Simulation summary

compound & space group & functional & remark & result \\
\hline
tetragonal CaFe$_2$S$_4$ & I4/m & DFT-PBEsol & - & G$_H$ 14.47 GPa; polycrystalline Young's modulus (Hill) 37.30 GPa; largest local magnetic moment (spin contribution) 2.197 μ_B; Poisson's ratio from the Hill-averaged bulk and shear moduli 0.289; polycrystalline longitudinal sound velocity 3.723 km s⁻¹; transverse elastic wave velocity in the polycrystal 2.028 km s⁻¹ \\
monoclinic CaTl$_2$I$_4$ & C2/m & MACE-MPA-0 (machine-learned potential) & doubtful: it relaxed to a cell whose proportions differ from the given one's by over 8% & G$_H$ 3.21 GPa; polycrystalline Young's modulus (Hill) 8.65 GPa; Poisson's ratio from the Hill-averaged bulk and shear moduli 0.346; polycrystalline longitudinal sound velocity 1.663 km s⁻¹; transverse elastic wave velocity in the polycrystal 0.806 km s⁻¹; Debye temperature (elastic) 75.33 K \\
orthorhombic ZrPb$_2$ & Cmcm & MACE-MPA-0 (machine-learned potential) & - & G$_H$ 30.23 GPa; polycrystalline Young's modulus (Hill) 79.56 GPa; Poisson's ratio from the Hill-averaged bulk and shear moduli 0.316; polycrystalline longitudinal sound velocity 3.190 km s⁻¹; transverse elastic wave velocity in the polycrystal 1.655 km s⁻¹; Debye temperature (elastic) 187.7 K \\
NbTiGe & P-62m & DFT-PBEsol & - & G$_H$ 83.89 GPa; polycrystalline Young's modulus (Hill) 216.6 GPa; elastic constant C$_{11}$ 277.9 GPa; elastic constant C$_{12}$ 114.2 GPa; elastic constant C$_{13}$ 132.2 GPa; elastic constant C$_{33}$ 243.9 GPa \\